DFT results

## NaLiPb2Te3 (R3m, No. 160)
r2SCAN, of the electrons alone, at long wavelengths results
refractive index: 3.192
optical birefringence: 0.611

## SrNiO2 (Cmcm)
r2SCAN, of the electrons alone, at long wavelengths results
refractive index: 2.230
optical birefringence: 0.556

## CaCN2 (P6_3/mmc, No. 194)
r2SCAN, of the electrons alone, at long wavelengths results
refractive index: 1.787
optical birefringence: 0.468

## Pb2AlTaO6 (Fm-3m, No. 225)
r2SCAN, of the electrons alone, at long wavelengths results
refractive index: 2.420
optical birefringence: 0.000

## RbHClF (Cm)
r2SCAN, of the electrons alone, at long wavelengths results
refractive index: 1.404
optical birefringence: 0.068

## CaAg2S2 (P-3m1, No. 164)
r2SCAN, of the electrons alone, at long wavelengths results
refractive index: 2.540
optical birefringence: 0.084

## LiRaF3 (P6_3/mmc, No. 194)
r2SCAN, of the electrons alone, at long wavelengths results
refractive index: 1.594
optical birefringence: 0.003

## Sb2Se2S (R-3m, No. 166)
r2SCAN, of the electrons alone, at long wavelengths results
refractive index: 4.189
optical birefringence: 1.440

## Ba3Ce2O7 (Cmc2_1, No. 36)
r2SCAN, of the electrons alone, at long wavelengths results
refractive index: 2.131
optical birefringence: 0.031

## AgPb2InS4 (C2/m, No. 12)
r2SCAN, of the electrons alone results
refractive index: 3.267
optical birefringence: 0.177

## CuScSeS (C2/m, No. 12)
r2SCAN, of the electrons alone, at long wavelengths results
refractive index: 3.090
optical birefringence: 0.107

## thenardite-type Cd2SiO4
r2SCAN, of the electrons alone, at long wavelengths results
refractive index: 1.917
optical birefringence: 0.073
experiment: size of the birefringence = 0.014 (at 589 nm)

## LiMgF3 (P2_1/c, No. 14)
PBEsol, of the electrons alone, at long wavelengths results
refractive index: 1.428
optical birefringence: 0.000

## marcasite-type FeSe2 (Pnnm, No. 58)
r2SCAN, of the electrons alone results
refractive index: 4.253
optical birefringence: 0.557

## B2O3 (Fdd2, No. 43)
r2SCAN, of the electrons alone, at long wavelengths results
refractive index: 1.563
optical birefringence: 0.185
experiment: B2O3 (amorphous): refractive index = 1.465 (at 546.1 nm, 293 K); B2O3 (hexagonal, P3121): size of the birefringence = 0.033

## BaI2 (P-62m)
r2SCAN, of the electrons alone, at long wavelengths results
refractive index: 2.012
optical birefringence: 0.029